* BaTeI in Immm, (010) face, 16.2 Å thick: DFT (r2SCAN) theoretical band gap 1.35 eV